{"compound": "BCl3 on amorphous SiO2 with 4.1 Si-CH3 groups/nm²", "system": "coverage 0.69 per nm², intact", "method": "rev-vdW-DF2//r2SCAN+rVV10", "remark": "not checked against measurements; one small patch, and a learned potential made the glass; at best metastable, as a reacted form is lower in r2SCAN+rVV10", "adsorption energy, defined as E(adsorbate/surface) − E(surface) − E(free adsorbate) [eV]": -0.40}